The (10-10) surface of CrB2 (P63/mmc) (ending in B (out of Cr2B3) over half a plane of B, Cr2B2 (out of Cr2B3) and Cr2B3) was studied in r2SCAN, where its surface energy equals 3.20 J/m2.